First-principles data

C3Si3Sn2Zr2 (space group P3m1), lattice fixed to that of Ge2Si3C3Sn2 by rev-vdW-DF2 => mean nearest-neighbor separation 2.114 Å, mean first-shell distance at the Zr site 2.737 Å
MoO9W2 (space group P-3m1), +1.6% uniaxial deformation along [0001], cell otherwise fixed by GGA-PBEsol => mean nearest-neighbor separation 1.909 Å, minimum first-shell coordination distance d_min of W 1.914 Å, longest W–neighbour distance in the first coordination sphere 1.914 Å
Au4Cu (space group R-3m), lattice fixed to that of Au4Ag by GGA-PBE => mean nearest-neighbor separation 2.817 Å, average distance from the Cu site to its 12 nearest neighbors 2.834 Å
GeSe2, isolated sheet by GGA-PBE => mean nearest-neighbor separation 2.587 Å, geometric thickness (center to center of the outermost atoms) 3.038 Å, length of lattice vector a 3.628 Å, average distance from the Ge site to its 6 nearest neighbors 2.587 Å
ordered Ge2.5Si0.5N4 (space group I-4), shear strain of +6.75% between the [100] and [001] directions by GGA-PBE => mean nearest-neighbor separation 1.813 Å, minimum first-shell coordination distance d_min of Ge 1.831 Å, longest Ge–neighbour distance in the first coordination sphere 1.909 Å
HP3-S2Si, lattice fixed to that of GeS2 by GGA-PBEsol => mean nearest-neighbor separation 2.158 Å, average distance from the Si site to its 4 nearest neighbors 2.158 Å
ordered HgS0.5Te0.5 (space group Pmmn), lattice fixed to that of Pb2STe by GGA-PBEsol => mean nearest-neighbor separation 2.787 Å, average distance from the Hg site to its 6 nearest neighbors 3.076 Å
Al3Ni2 (space group P-3m1), lattice fixed to that of Pt2Al3 by GGA-PBE => mean nearest-neighbor separation 2.566 Å, average distance from the Ni site to its 11 nearest neighbors 2.686 Å
ordered GaP0.5As0.5 (space group Pmn21), (001) in-plane biaxial strain of +2%, no out-of-plane cell relaxation by GGA-PBEsol => mean nearest-neighbor separation 2.405 Å, minimum first-shell coordination distance d_min of As 2.462 Å, longest As–neighbour distance in the first coordination sphere 2.482 Å
CHfSiW (space group R3m), (0001) in-plane biaxial strain of +1.6%, no out-of-plane cell relaxation by r²SCAN => mean nearest-neighbor separation 2.310 Å, minimum first-shell coordination distance d_min of W 2.182 Å, longest W–neighbour distance in the first coordination sphere 2.182 Å
ZnTa2O6 (space group P42/mnm), -2.4% uniaxial strain along [110], other dimensions held by GGA-PBE => mean nearest-neighbor separation 1.997 Å, minimum first-shell coordination distance d_min of O 1.973 Å, longest O–neighbour distance in the first coordination sphere 2.167 Å
GaInO3 (space group Cm), shear strain of +0.75% between the [010] and [100] directions by GGA-PBE => mean nearest-neighbor separation 1.977 Å, minimum first-shell coordination distance d_min of Ga 1.900 Å, longest Ga–neighbour distance in the first coordination sphere 2.124 Å
HfNbO4 (space group R-3m), +3.6% uniaxial deformation along [0001], cell otherwise fixed by r²SCAN => mean nearest-neighbor separation 2.176 Å, minimum first-shell coordination distance d_min of Hf 2.180 Å, longest Hf–neighbour distance in the first coordination sphere 2.260 Å
Cl2P2SbTa (space group P-6m2), lattice fixed to that of SbTaAs2Cl2 by PBE+D3(BJ) => mean nearest-neighbor separation 2.686 Å, average distance from the P site to its 3 nearest neighbors 2.520 Å
O6Si2Sn (space group C2), shear strain of +1.8% between the [001] and [010] directions by GGA-PBEsol => mean nearest-neighbor separation 1.662 Å, minimum first-shell coordination distance d_min of Si 1.623 Å, longest Si–neighbour distance in the first coordination sphere 1.639 Å
Ba2O6SnTa (space group P4/mmm), lattice fixed to that of Sr2TaSnO6 by LDA => mean nearest-neighbor separation 2.171 Å, average distance from the Ba site to its 12 nearest neighbors 2.861 Å